Simulation summary

Task: estimate the AM05 result for Ga substituting for Sn in SnSiO4 (C2221) (1 in 4).
Answer: total magnetic moment per cell 1 μ_B and largest local magnetic moment (spin contribution) 0.159 μ_B

Task: estimate the PBEsol result for a C atom occupying a N lattice site (site 1 of 6) in Al4GaInN6 (Cm) (1 in 24).
Answer: total magnetic moment per cell 1 μ_B and largest local magnetic moment (spin contribution) 0.325 μ_B

Q: What does PW91+U give for an Al atom occupying a Sn lattice site in SnZnO3 (P2/c) (25% Al) (remark: doubtful)?
A: The total magnetic moment per cell is 0.000 μ_B and the largest local magnetic moment (spin contribution) is 0.000 μ_B.

Task: estimate the LDA result for a neutral vacancy on the Si sublattice in cristobalite SiO2 (P4_12_12) (24-atom cell).
Answer: total magnetic moment per cell 4 μ_B and largest local magnetic moment (spin contribution) 0.764 μ_B